We ran HSE06 on CdZnTe<sub>2</sub> (cadmium zinc telluride) in No. 122 and found that its theoretical band gap is 1.81 eV.
We ran r2SCAN on the (20-21) face of TlFe<sub>2</sub>Cl<sub>6</sub> (thallium iron chloride) in No. 162 and found that its surface energy is 0.12 J/m2.
When BaAl<sub>4</sub>O<sub>7</sub> (barium aluminum oxide) in No. 15 is calculated with HSE06, the theoretical band gap is 5.43 eV.
We ran r2SCAN on B2 ZrRu in No. 221 and found that its root-mean-square Fermi velocity is 8.11 10⁵ m/s, its plasma frequency along a is 4.84 eV, its plasma frequency along b is 4.84 eV and its plasma frequency along c is 4.84 eV.
When BaSrCe2O6 in P21/m is calculated with r2SCAN, the density is 6.02 g/cm³, the energy above competing phases is 21 meV/atom and the cohesive energy is 6.30 eV/atom.
When CaHfN<sub>2</sub> (calcium hafnium nitride) in No. 166 is calculated with r2SCAN, quasi-harmonic to first order, the mean linear thermal expansion at 300 K by r2SCAN is 8.7 10⁻⁶/K, the mean linear thermal expansion from 300 to 1000 K by r2SCAN is 9.9 10⁻⁶/K, the mean Grüneisen parameter at 300 K by r2SCAN is 1.85 and the thermal pressure coefficient at 300 K by r2SCAN is 4.64 MPa/K.
We ran Boltzmann equation in the hybrid HSE06 on SrGaP (strontium gallium phosphide) in No. 63 (temperature: 300, grain: 20) and found that its mean width of the phonons, as a share of their frequency, at 300 K by the Boltzmann equation in HSE06 is 1.56 % and its share of the lattice thermal conductivity that is tunnelling between modes at 300 K by the Boltzmann equation in HSE06 is 1.77 %.
We ran r2SCAN on Y2Th in R-3m and found that its density is 6.99 g/cm³, its energy above competing phases is 8 meV/atom, its cohesive energy is 4.72 eV/atom and its states at Fermi level is 1.12 per eV per atom.
When V<sub>2</sub>Si<sub>2</sub>O<sub>7</sub> in No. 2 is calculated with r2SCAN+U, the volume is 10.8 Å³/atom.
When chalcopyrite GaAlAs<sub>2</sub> is calculated with r2SCAN+rVV10 (remark: without LO-TO splitting), the highest zone-center phonon is 369 cm-1.
We ran r2SCAN on In<sub>3</sub>GaO<sub>6</sub> (indium gallium oxide) in No. 148 and found that its formation energy is -1.89 eV/atom.
When the (111) surface of SrSn3Se4 in Pm is calculated with r2SCAN+rVV10, the surface energy is 0.45 J/m2.
When CaCu<sub>4</sub>P<sub>2</sub> (calcium copper phosphide) in No. 166 is calculated with r2SCAN, the bulk modulus is 101 GPa.
When the (100) Sn<sub>2</sub>TeS surface in No. 11 is calculated with r2SCAN, the ionization potential is 4.48 eV.
When α-GeSe is calculated with perturbation theory (r2SCAN), the electronic permittivity, as AMSET was given it is 12.1.
When kesterite Ag2ZnGeS4 in I-4 is calculated with HSE06, the complexity factor of the electrons in HSE06 is 0.9, the electron mass in HSE06, in the lightest direction is 0.21 mₑ, the electron mass in HSE06, in the heaviest direction is 0.21 mₑ, the least vertical distance from the electrons' band to the next, near its edge, in HSE06 is 1.48 eV, the assured complexity factor of the electrons in HSE06 is 0.9 and the assured density-of-states mass of the electrons in HSE06 is 0.20 mₑ.
When the (0001) face of CdAl<sub>10</sub>O<sub>16</sub> (cadmium aluminum oxide) in No. 160 is calculated with r2SCAN, the surface energy is 1.24 J/m2.
When TaRhGe (tantalum rhodium germanide) in No. 62 is calculated with r2SCAN, the magnetic moment is 0.00 μB/atom.
When TbAl<sub>2</sub>Ge<sub>2</sub> (terbium aluminum germanide) in No. 164 is calculated with r2SCAN+rVV10 (remark: 4f moments left out), the magnetic moment is 0.00 μB/atom.
When MgB9N in R-3m is calculated with HSE06, the theoretical least direct gap is 2.43 eV.
Measurements on SnSe (Pnma) find a smallest direct gap of 1.3 eV (bulk) and a band gap of 0.86 eV (300 K, indirect). When SnSe in R3m is calculated with HSE06, the theoretical least direct gap is 0.19 eV and the theoretical band gap with spin-orbit coupling is 0.00 eV.
We ran Boltzmann equation in PBEsol on double perovskite Ba2NiMoO6 in Fm-3m (temperature: 300) (remark: without scattering by spins) and found that its mean lattice thermal conductivity at 300 K by the Boltzmann equation in PBEsol is 6.05 W/(m K), its lattice thermal conductivity in its worst direction at 300 K by the Boltzmann equation in PBEsol is 6.05 W/(m K) and its ratio of the best direction's lattice thermal conductivity to the worst's at 300 K by the Boltzmann equation in PBEsol is 1.00.
When Sb<sub>3</sub>Te<sub>2</sub>S in No. 164 is calculated with r2SCAN with spin-orbit coupling, the inversion energy by r2SCAN (negative if inverted) is -0.33 eV.
In the lab, Cr2B (phase not stated) shows a work function of 2.46 eV (thermionic emission). When the (101) tetragonal Cr<sub>2</sub>B surface (spin-paired calculation) is calculated with r2SCAN, the work function is 4.25 eV.
When the (210) face of Y<sub>2</sub>AlGe<sub>3</sub> (yttrium aluminum germanide) in No. 62 is calculated with PBEsol, the work function is 3.84 eV.
We ran r2SCAN+rVV10 on La<sub>2</sub>Y<sub>2</sub>O (lanthanum yttrium oxide) in No. 123 and found that its shear modulus is 39 GPa and its Young's modulus is 95 GPa.
We ran r2SCAN on the (111) Na<sub>2</sub>ZrTeO<sub>6</sub> surface in No. 14 and found that its surface energy is 1.44 J/m2.
When Hg<sub>4</sub>Se<sub>3</sub>S in No. 215 is calculated with r2SCANh, the density is 7.84 g/cm³ and the energy above competing phases is 11 meV/atom.
When Ca<sub>2</sub>VO<sub>3</sub> (calcium vanadium oxide) in No. 164 is calculated with r2SCAN, the density is 4.07 g/cm³, the energy above competing phases is 35 meV/atom and the cohesive energy is 5.77 eV/atom.
When the K-Hg compound K<sub>3</sub>Hg<sub>11</sub> in No. 71 is calculated with r2SCAN, the shear modulus is 4 GPa and the Young's modulus is 11 GPa.
We ran r2SCAN+rVV10 on CuHg<sub>2</sub>BS<sub>4</sub> in No. 82 and found that its shear modulus is 29 GPa and its Young's modulus is 78 GPa.
We ran r2SCAN on the Ba-Rh-In-Sn compound BaRhIn<sub>3</sub>Sn in No. 51 and found that its formation energy is -0.52 eV/atom.